Computed values

cesium lithium molybdenum bromide CsLiMoBr6 [C2] by r²SCAN+U+rVV10 -> volume magnetization μ0M 0.073 T
K3La3PuO8 [R-3m] by r²SCAN -> volume magnetization μ0M 0.16 T
FrAuNpSe3 [Cmcm] by r²SCAN+rVV10 -> volume magnetization μ0M 0.19 T
sodium strontium osmium oxide NaSr2OsO6 [P2_1/c] by r²SCAN -> volume magnetization μ0M 0.087 T, spin polarisation P(EF) 100 %
Co3FeP4O16 [Pm] by r²SCAN+U -> volume magnetization μ0M 0.043 T
cesium potassium neptunium fluoride CsKNpF6 [P-31c] by r²SCAN+U -> volume magnetization μ0M 0.16 T
MnCuO3F [C2/m] by r²SCAN+U -> volume magnetization μ0M 0.61 T, spin polarisation P(EF) 100 %
intermetallic Y4FeSn [P-1] by r²SCAN -> volume magnetization μ0M 0.065 T, spin polarisation P(EF) 64 %
manganese nickel germanide Mn4Ni15Ge [P4/mmm] by r²SCAN -> volume magnetization μ0M 1.21 T, spin polarisation P(EF) -31 %
copper iron oxide CuFe2O4 [P4_122] by r²SCAN+U -> volume magnetization μ0M 0.16 T [experimental value: CuFe2O4 (tetragonal spinel, I41/amd): saturation magnetisation = 0.17 T]
lanthanum gallium silicide La3Ga2Si3 [Cmcm] by r²SCAN -> volume magnetization μ0M 0.030 T, spin polarisation P(EF) -20 %
nickel cobalt vanadium sulfide NiCoVS4 [Imma] by r²SCAN -> volume magnetization μ0M 0.16 T, spin polarisation P(EF) -4 %
cerium yttrium bromide CeYBr5 [P2_1/m] by r²SCAN+rVV10 -> volume magnetization μ0M 0.11 T
intermetallic NiRhCu [P2_1/m] by r²SCAN -> volume magnetization μ0M 0.43 T, spin polarisation P(EF) -47 %
Ti3TaFe2 [P4/mmm] by r²SCAN -> volume magnetization μ0M 0.037 T, spin polarisation P(EF) 16 %
thallium indium protactinium chloride TlInPaCl6 [P-31c] by r²SCAN+rVV10 -> volume magnetization μ0M 0.038 T
zinc manganese chromium oxide ZnMn2CrO6 [P1] by r²SCAN+U -> volume magnetization μ0M 1.18 T, spin polarisation P(EF) 100 %
SrEu2SbBr3 [P4/mmm] by r²SCAN+rVV10 -> volume magnetization μ0M 0.65 T
Mg4NiO6H2 [P-3m1] by r²SCAN+U+rVV10 -> volume magnetization μ0M 0.21 T
thallium protactinium neptunium sulfide Tl3PaNp2S6 [C2/m] by r²SCAN+rVV10 -> volume magnetization μ0M 0.36 T, spin polarisation P(EF) 100 %
intermetallic Ti4MnAl3 [P4/mmm] by r²SCAN -> volume magnetization μ0M 0.047 T, spin polarisation P(EF) -17 %
rubidium ytterbium indium selenide RbYbInSe3 [Cmcm] by r²SCAN+rVV10 -> volume magnetization μ0M 0.008 T, spin polarisation P(EF) -83 %
In2Mn3Sb3O14 [C2/m] by r²SCAN+U -> volume magnetization μ0M 0.18 T
cesium sodium chromium chloride Cs3NaCr2Cl9 [P-3m1] by r²SCAN+U+rVV10 -> volume magnetization μ0M 0.21 T